We ran GGA-PBEsol on a neutral Ta-on-Hf antisite (3-fold site) in Hf2Ta2C3 in R3m (28-atom cell, from the pure elements) and found that its E_form is 0.3 eV.

We ran r²SCAN on the (10-10) face of Sr2Ni4GeSi in P-3m1, trigonal (3.5 Å thick film) and found that its nearest-neighbor distance averaged over all atoms is 2.457 Å, its z_max − z_min of the slab's atomic positions is 2.231 Å and its shortest interatomic distance is 2.269 Å.

When Rb2NaLaF6 in I4/m, tetragonal is calculated with HSE, the calculated Eg^dir is 8.546 eV.

We ran HSE06+D3(BJ) on an isolated sheet of NbMoS4 in Pmmn, orthorhombic (layer number N = 1) and found that its density of states within about 0.2 eV of the Fermi energy is 0.252 states/eV per atom.

We ran HSE on the (11-20) face of MgCd2Hg2Te5 in R3m, rhombohedral (6.9 Å thick film) and found that its calculated band gap is 2.0 eV.

When BaTl2W2O8 in R-3m, rhombohedral is calculated with HSE, the volume per atom is 19 Å³ per atom.

When the (11-20) face of ZrCuGa in P-6m2, hexagonal (4.1 Å thick film) is calculated with r²SCAN, the nearest-neighbor distance averaged over all atoms is 2.612 Å, the z_max − z_min of the slab's atomic positions is 2.552 Å and the shortest interatomic distance is 2.576 Å.

When ZnPbSe2 in P4/mmm, tetragonal is calculated with r²SCAN, the mass per unit volume is 7.279 g cm⁻³, the nearest-neighbor distance averaged over all atoms is 2.898 Å, the average distance between Pb and its 6 nearest neighbours is 2.907 Å and the average distance between Zn and its 6 nearest neighbours is 2.907 Å.

When an isolated sheet of W2SeTe3 in Pmc2_1, orthorhombic (3 ML) is calculated with r2SCAN+rVV10 (remark: doubtful), the IP is 4.3 eV.

When the (110) surface of Hf8Sn in I4/mmm (13.4 Å film) is calculated with PET-OMat-S (machine-learned potential), the E_surf is 1.8 J m⁻².

We ran GGA-PBEsol on substitutional Ga on the Ge site (GaGe) in Mo2GeSi3 in P4mm, tetragonal (site fraction 1/4) and found that its density of states within about 0.4 eV of the Fermi energy is 0.222 states/eV per atom.

We ran r²SCAN on Cs2TaI6 in Fm-3m and found that its formation energy is -1.3 eV per atom.

When Y2ScNiZn2 in P2/m, monoclinic is calculated with r²SCAN, the unit-cell parameter a is 4.922 Å, the b lattice parameter is 3.448 Å, the lattice constant c is 7.523 Å, the mass per unit volume is 5.675 g cm⁻³, the nearest-neighbor distance averaged over all atoms is 2.863 Å and the average distance between Sc and its 14 nearest neighbours is 3.131 Å.

We ran r2SCAN+D3(BJ) on the (001) face of CsRb4Br5 in I4/mmm, tetragonal (17.3 Å thick film) and found that its IP is 6.0 eV.

We ran r²SCAN on substitutional Li on the Au site (LiAu) (next to 10 Au and 2 Sn) in Au5Sn in R32, rhombohedral (site fraction 1/20) and found that its density of states within about 0.4 eV of the Fermi energy is 0.274 states/eV per atom.

When La substituting for Ba in BaCaCdAs2 in Cmc21 (1 in 6) is calculated with GGA-PBEsol (remark: doubtful), the substitution energy is 0.5 eV.

We ran HSE on a neutral O monovacancy (VO) in BaAu2O2 in I4_1/amd, tetragonal (30-atom cell, chemical potentials of the pure elements) (remark: doubtful: it includes the strain energy of another functional's geometry) and found that its E_form is 2.0 eV.

We ran GGA-PBEsol on the (010) surface of SrPtZn in Pnma (4.4 Å film) and found that its density of states within about 0.2 eV of the Fermi energy is 0.267 states/eV per atom.

We ran HSE on Ti3Pd5 in P4/mmm and found that its density of states within about 0.4 eV of the Fermi energy is 0.460 states/eV per atom.

We ran r2SCAN+SOC on substitutional Ga on the vanadium site (Ga_V) in A15 V3Pd (site fraction 1/24) and found that its density of states within about 0.4 eV of the Fermi energy is 1.144 states/eV per atom.

When substitutional As on the Zn site (AsZn) in chalcopyrite-type zinc germanium phosphide (site fraction 1/8) is calculated with r2SCAN+rVV10, the substitution energy is 3.5 eV.

When substitutional Cl on the F site (ClF) (site 2 of 3) in Ba2F5 in Ibam, orthorhombic (Cl doping level: 10%) is calculated with optB88-vdW, the density of states within about 0.4 eV of the Fermi energy is 0.501 states/eV per atom.

When Au5Cu3 in P4/mmm, tetragonal is calculated with AM05, the density of states within about 0.2 eV of the Fermi energy is 0.294 states/eV per atom.

When the (100) face of tetragonal Rh2CoSb (5.9 Å thick film) is calculated with HSE, the density of states within about 0.2 eV of the Fermi energy is 0.502 states/eV per atom, the DOS spin polarization near EF is 4.17 % and the maximum local spin moment is 2.401 μ_B.

When the (0001) face of Pd2SnSe3 in P-3m1, trigonal (15.0 Å thick film) is calculated with HISS, the work function φ is 4.7 eV.

We ran r²SCAN on a neutral H interstitial (H_i) in NiAgCu2 in I4/mmm, tetragonal (32-atom cell, chemical potentials of the pure elements) and found that its E_form is 0.2 eV.

When YMnSiN in P4/nmm, tetragonal is calculated with vdW-DF2 (remark: doubtful: it includes the strain energy of another functional's geometry), the formation energy is -0.9 eV per atom.

We ran GGA-PBEsol on Si substituting for Sn in Ca2SnO4 in Pbam (1 in 4) and found that its calculated maximum bandgap in the neighbourhood of the Fermi energy is 2.746 eV and its calculated ε(lowest unoccupied) − ε(highest occupied) is 2.746 eV. Experiment gives undoped Ca2SnO4 (Pbam) a band gap of 5.05 eV.

When substitutional Zn on the Pd site (ZnPd) (site 4 of 4) in Pd9GaSn2 in P4/mmm, tetragonal (Zn doping level: 11.1%) is calculated with r²SCAN, the lattice constant c is 11.95 Å, the average distance from the impurity site to the 12 nearest atoms is 2.798 Å and the relative variation of the volume per atom is -0.277 %.

When Ni5AlSeS in Cmcm, orthorhombic is calculated with r2SCAN+rVV10, the average distance between S and its 4 nearest neighbours is 2.174 Å.

We ran HSE on the (101) surface of ZrNb4Mn5 in P4/mmm (6.0 Å film) and found that its net magnetization is 0.8 Bohr magnetons per atom.

When Sc4Co2Cu in R-3m, rhombohedral is calculated with SG4, the density of states within about 0.2 eV of the Fermi energy is 0.727 states/eV per atom.